{"compound": "beta-Si3N4", "system": "arsenic-for-nitrogen substitution, charge +1, spin 1/2, on the N site with 3 Si at a mean 1.73 Å, about C3h symmetry, nucleus: N with 3 Si at 1.71 to 1.74 Å, 3.01 Å from the atom with the most spin, mean of 6 alike", "method": "PBEsol on HSE06 geometries", "remark": "this charge is never the stable one", "¹⁴N isotropic hyperfine coupling constant [MHz]": 2.07, "nitrogen-14 anisotropic hyperfine parameter (A∥ − a)/2 [MHz]": 0.80, "e²Qq/h (¹⁴N) [MHz]": -2.02, "Voronoi spin population of the atom [electrons]": 0.015}
{"compound": "h-BN", "system": "vacancy on the nitrogen sublattice, at the measured lattice, charge 0, spin 1/2, about Cs symmetry, nucleus: N with 3 B at 1.44 to 1.48 Å, 2.81 Å from the atom with the most spin, mean of 2 alike", "method": "HSE", "¹⁴N isotropic hyperfine coupling constant [MHz]": -1.95, "nitrogen-14 anisotropic hyperfine parameter (A∥ − a)/2 [MHz]": 0.26, "e²Qq/h (¹⁴N) [MHz]": 0.88, "η_EFG": 0.27, "Voronoi spin population of the atom [electrons]": 0.004, "s contribution to the site's PAW-sphere spin magnetisation [electrons]": -0.001}
{"compound": "wurtzite AlN", "space_group": "P6_3mc, No. 186", "system": "defect pair of a hydrogen interstitial defect and a vacancy on the aluminum sublattice, charge 0, spin 1, about Cs symmetry, nucleus: N with 3 Al at 1.87 to 1.89 Å, with the most spin, mean of 2 alike", "method": "r2SCAN on HSE06 geometries", "remark": "in a test radical the isotropic part was over 25% off the all-electron value", "¹⁴N isotropic hyperfine coupling constant [MHz]": 23.5, "nitrogen-14 anisotropic hyperfine parameter (A∥ − a)/2 [MHz]": 16.6}
{"compound": "wurtzite GaN", "system": "defect pair of a fluorine interstitial defect and an oxygen-for-nitrogen substitution, charge +1, spin 1/2, about C1 symmetry, nucleus: N with 3 Ga at 1.89 to 1.95 Å, with the most spin", "method": "r2SCAN on HSE06 geometries", "remark": "this charge is never the stable one; in a test radical the isotropic part was over 25% off the all-electron value", "¹⁴N isotropic hyperfine coupling constant [MHz]": 58.5, "nitrogen-14 anisotropic hyperfine parameter (A∥ − a)/2 [MHz]": 38.9}
{"compound": "Si2N2O", "space_group": "Cmc21", "system": "Zn on Si's site, charge 0, spin 1, about C1 symmetry, nucleus: N with 2 Si at 1.66 to 1.67 Å and 1 Zn at 1.92 Å, 3.03 Å from the atom with the most spin", "method": "DD-PBE0 on HSE06 geometries", "¹⁴N isotropic hyperfine coupling constant [MHz]": 6.21, "nitrogen-14 anisotropic hyperfine parameter (A∥ − a)/2 [MHz]": 1.40, "e²Qq/h (¹⁴N) [MHz]": -1.81, "Voronoi spin population of the atom [electrons]": 0.051}
{"compound": "InGaZnO4", "space_group": "P2/m, No. 10", "system": "defect pair of a vacancy on the zinc sublattice and a nitrogen-for-oxygen substitution, Ga and Zn ordered in rows, charge -2, spin 1/2, on the O site with 2 Ga and 2 Zn at a mean 2.03 Å, about Cs symmetry, nucleus: N with 2 Ga at 1.90 Å and 1 Zn at 1.95 Å, part of the defect and with the most spin", "method": "HSE", "¹⁴N isotropic hyperfine coupling constant [MHz]": 35.0, "nitrogen-14 anisotropic hyperfine parameter (A∥ − a)/2 [MHz]": 41.6, "e²Qq/h (¹⁴N) [MHz]": 4.22, "η_EFG": 0.27, "Voronoi spin population of the atom [electrons]": 0.908, "s contribution to the site's PAW-sphere spin magnetisation [electrons]": 0.024}